First-principles data

Q: What does RPBE//r²SCAN+rVV10 give for the reaction Hf(acac)* + Hacac(g) → Hf(acac)2* + H* (on O) at a top Hf atom (originally bonded to 5 O) on clean amorphous HfO2 surface (1.19 nm² cell) (remark: not checked against measurements; a state may be metastable; crowded by its periodic images; one patch of a glass that a learned potential made)?
A: The reaction energy of the ligand uptake step is 0.51 eV.

Task: estimate the RPBE//r²SCAN+rVV10 result for the reaction Al* + F* + Hhfac(g) → Al(hfac)* + HF(g) at a top Al atom (originally bonded to 3 O and 3 F) on fluorinated α-Al2O3(0001), with 15.3 F per nm² (1.37 nm² cell) (remark: not checked against measurements; a state may be metastable).
Answer: reaction energy of the ligand uptake step 2.75 eV

Q: What does r²SCAN+rVV10 give for the reaction Al* + F* + SiBr4(g) → AlBr* + SiFBr3(g) at a top Al atom (originally bonded to 5 F) on AlF3 in amorphous form (1.39 nm² cell) (remark: not checked against measurements; one site of one small amorphous model)?
A: The reaction energy of the ligand uptake step is -0.18 eV.